Computed values

Crystal	Space group	Functional	Remark	Result
La2Rh5Cu2Sb	P4/mbm	r²SCAN	-	field gradient Vzz (La) 6.12 ×10²¹ V/m²; field gradient's asymmetry (La) 0.45; quadrupole coupling size (La) 30.5 MHz; highest NQR line (La) 6.40 MHz; field gradient Vzz (Cu) -6.60 ×10²¹ V/m²; field gradient's asymmetry (Cu) 0.42
MnWO₄	I-4m2	r2SCAN+U	-	mean Bader basin volume (Mn) 12.0 Å³; mean Bader basin volume (W) 8.5 Å³; mean Bader basin volume (O) 14.9 Å³
KCu(HSeO3)2Br	P2/c	r2SCAN+U	-	formation energy -1.11 eV per atom
Ti₂In	I4/mmm	r²SCAN	-	shear modulus 43.1 GPa; Young's modulus 114 GPa; Poisson ratio 0.32; density 6.28 g/cm³; hydrostatic bulk modulus 106 GPa; universal anisotropy index 9.0
Ti₃Ni₄In	P4/mmm	r²SCAN	-	nearest neighbours (Ti–Ni) 2.53 Å; nearest neighbours (Ni–In) 2.71 Å
CsLuS2	P63/mmc	r2SCAN+rVV10	-	quadrupole coupling size (Lu) 400 MHz; highest NQR line (Lu) 85.7 MHz; field gradient Vzz (S) -0.47 ×10²¹ V/m²; field gradient's asymmetry (S) 0.00; quadrupole coupling size (S) 0.793 MHz; highest NQR line (S) 0.396 MHz
Ti2Zn2C	R-3m	r²SCAN	-	mean Bader basin volume (Ti) 10.2 Å³; mean Bader basin volume (Zn) 18.5 Å³; mean Bader basin volume (C) 12.5 Å³
Sr₈ON₄	F-43m	r2SCAN+rVV10	-	bulk over shear modulus 2.54; longitudinal sound speed 4.23 km/s; transverse sound speed 2.15 km/s; mean sound speed 2.41 km/s; Debye temperature 246 K; minimum lattice thermal conductivity 0.56 W/(m K)
Sr₃Ga₄Sn₄	Immm	r²SCAN	-	wavelength (dip in reflectance) 690 nm; reflectance (dip in reflectance) 47 %
BaAgGaF₆	P312	r²SCAN	-	mean Bader basin volume (Ag) 20.8 Å³; mean Bader basin volume (Ba) 26.9 Å³; mean Bader basin volume (Ga) 6.5 Å³; mean Bader basin volume (F) 15.8 Å³
U3Co3Sb4	I-43d	r²SCAN	-	band centre from the Fermi level (filled shells, Sb 5s) -9.68 eV; electrons per atom (filled shells, Sb 5p) 3.3; band centre from the Fermi level (filled shells, Sb 5p) -3.09 eV
HfMnRh₂	P4/mmm	r²SCAN	-	states at Fermi level with spin-orbit coupling 0.21 per eV per atom; cohesive energy with spin-orbit coupling 5.74 eV/atom
MgCu8In3	R3m	r²SCAN	metallic, and in good metals electrons carry most of the heat	bulk over shear modulus 2.36; longitudinal sound speed 4.66 km/s; transverse sound speed 2.42 km/s; mean sound speed 2.71 km/s; Debye temperature 332 K; minimum lattice thermal conductivity 0.89 W/(m K)
SrCaPtAg	Amm2	r²SCAN	metallic, and in good metals electrons carry most of the heat	bulk over shear modulus 2.19; longitudinal sound speed 3.38 km/s; transverse sound speed 1.80 km/s; mean sound speed 2.01 km/s; Debye temperature 201 K; minimum lattice thermal conductivity 0.44 W/(m K)
BaLaAl₂Ge₂	P-3m1	r²SCAN	-	interband ε2 (0.5 eV) 29; interband ε2 (0.75 eV) 23; interband ε2 (1 eV) 26; interband ε2 (1.25 eV) 14; interband ε2 (1.5 eV) 11; interband ε2 (2 eV) 16
TiSnF6	Fm-3m	r²SCAN	-	bulk over shear modulus 3.75; longitudinal sound speed 5.02 km/s; transverse sound speed 2.22 km/s; mean sound speed 2.51 km/s; Debye temperature 278 K; minimum lattice thermal conductivity 0.73 W/(m K)